Simulation summary

At the GGA-PBEsol level, the band of the O-H stretch of weakly hydrogen-bonded OH bonded to Si (one mode per cell) at the reacting site after the step O-SiMe3* + SiH2Cl2 → O-SiH2Cl* + SiMe3Cl (earlier: SiMe3(NMe2) binds at O-H and loses NMe2 as HNMe2) on SiO₂(101) (α-cristobalite, 4.9 single silanols/nm²) (1.6 nm² supercell) (remark: not checked against measurements; the product may have lower forms; rough, from few k-points) shows an in-plane infrared intensity Ix + Iy per cell of 380 km/mol.